Simulation summary

Formula, Space group, System, Method, Remark, Result
PbCd3SSe3, Pmm2, "neutral Se vacancy (next to 3 Cd and 1 Pb), 32-atom cell, from the pure elements", DFT-PBEsol, -, formation energy E_f 2.04 eV
IrNi3, P4/mmm, "(110) surface, 11.0 Å film", HISS, "doubtful: the cells may be in different spin or electronic states, so their differences needn't come from the stated change", work function 4.69 eV
In3Ga2AlAs6, "Pm, monoclinic", "Er on the Al site, substitution level 1/4", HSE06+SOC, doubtful, total magnetization of the cell 2.867 Bohr magnetons; largest on-site spin moment 2.848 Bohr magnetons; largest orbital moment magnitude on any atom 3.781 Bohr magnetons
KOsF6, R-3, "(11-20) surface, 11.3 Å film", optPBE-vdW, -, net magnetic moment μ 0.38 μ_B/atom
ScTe4, -, "(100) thin film, ~13 Å thick", DFT-r2SCAN, -, valence band maximum below the vacuum level 5.33 eV
RuIr, "P-3m1, trigonal", "(10-10)-oriented surface, 4.7 Å thick", DFT-PBEsol, -, DOS near EF (about ±0.2 eV) 1.084 states/eV per atom
CaGeO3 perovskite, Pnma, "As substituting for O (5-fold site), 1 in 24", DFT-r2SCAN, -, total magnetization of the cell 1 Bohr magnetons; largest on-site spin moment 0.368 Bohr magnetons
TiWNi2Si2, "P21/m, monoclinic", "Mn on the Ni site (site 2 of 2), substitution level 1/8", PET-OMat-S (machine-learned potential), -, energy of substitution 0.40 eV
La6RhCo2, "P-31m, trigonal", -, DFT-HSE06, -, theoretical energy gap 0.00 eV
Ti5TaCo6, Cmmm, -, DFT-PBEsol, -, lowest ω_opt(Γ) (< 0 if imaginary) 95.42 1/cm
Y8C3NS4, "R-3m, rhombohedral", -, HISS, -, DOS near EF (about ±0.4 eV) 0.124 states/eV per atom
YAgIn5, P4/mmm, "Cd substituting for In (12-fold site), 1 in 20", DFT (LDA), doubtful: it includes the strain energy of another functional's geometry, energy of substitution -0.09 eV
Mg2Zn2Al, -, "(100) thin film, approximately 13 Å thick, indexed in the unit cell of the ordered structure", HISS, -, work function 3.75 eV
Co2Al5, P63/mmc, "Sn substituting for Al (next to 10 Al and 3 Co), 1 in 20", r²SCAN+rVV10, -, energy of substitution 1.19 eV
GaAl4NAs4, "Cm, monoclinic", "Se on the As site (site 1 of 4), substitution level 1/20", DFT-HSE06, -, theoretical width of the largest electronic gap close to EF 1.222 eV; theoretical gap between the highest occupied and lowest unoccupied levels 0.000 eV
FeCo3, "P-3m1, trigonal", "(10-10)-oriented surface, 6.4 Å thick", DFT-PBEsol, -, average nearest-neighbour interatomic distance 2.399 Å; film thickness (nucleus to nucleus) 5.220 Å; min. internuclear distance 2.377 Å
ZrP2O6F2, -, sheet, DFT-PBEsol, -, valence band maximum below the vacuum level 7.93 eV
Ga8Te3S5, P1, "P substituting for S (site 4 of 5), 1 in 10", r²SCAN+D3(BJ), doubtful, total magnetization of the cell 0.333 Bohr magnetons; largest on-site spin moment 0.059 Bohr magnetons
MnFe2Ni3, Amm2, "(010) surface, 3.4 Å film", DFT-PBEsol, -, surface energy 2.51 J m⁻²
VSn, P6/mmm, "(10-11) surface, 7.6 Å film", DFT-HSE06, -, work function 4.36 eV
CaPdBi, F-43m, -, PET-OMat-S (machine-learned potential), -, bulk elastic modulus 55 GPa
Ru4Co, R-3m, "(0001) surface, 10.6 Å film", DFT-r2SCAN, doubtful, net magnetic moment μ 0.37 μ_B/atom
Cu2GeTe3, "Imm2, orthorhombic", -, HSE12s, -, DOS near EF (about ±0.2 eV) 0.072 states/eV per atom
SrV2O6, "C2/m, monoclinic", "(110)-oriented surface, 13.4 Å thick", DFT-r2SCAN, -, average nearest-neighbour interatomic distance 1.785 Å; film thickness (nucleus to nucleus) 12.43 Å; min. internuclear distance 1.639 Å
Sc3Rh2Pt, P4/mmm, -, HLE17, doubtful, DOS near EF (about ±0.2 eV) 0.544 states/eV per atom
YCuMo2O8, P-1, -, evGW0@r²SCAN, -, real refractive index (193 nm) 1.954; extinction coefficient at 193 nm 1.412
Y5Cu4Al, "P4/mmm, tetragonal", "(101)-oriented surface, 10.1 Å thick", DFT-r2SCAN, doubtful, DOS near EF (about ±0.2 eV) 0.796 states/eV per atom
δ′-Ti2N, I41/amd, "Si substituting for Ti, 1 in 20", DFT (LDA), -, DOS near EF (about ±0.4 eV) 0.504 states/eV per atom
Pb3S2Te, P-1, "Sb substituting for Te, 1 in 4", SCAN+rVV10, -, theoretical width of the largest electronic gap close to EF 0.594 eV; theoretical gap between the highest occupied and lowest unoccupied levels 0.000 eV
TlHgAsS3, "Cmce, orthorhombic", "Au on the Hg site, substitution level 1/4", SevenNet-0 (machine-learned potential), -, energy of substitution 0.24 eV
Ge2HfTiO6, R3m, "(11-20) surface, 11.2 Å film", DFT-PBEsol, -, surface energy 0.75 J m⁻²
Mo2CoNi2Si4, P-3m1, "(11-20) surface, 7.5 Å film", DFT-PBEsol, -, work function 4.52 eV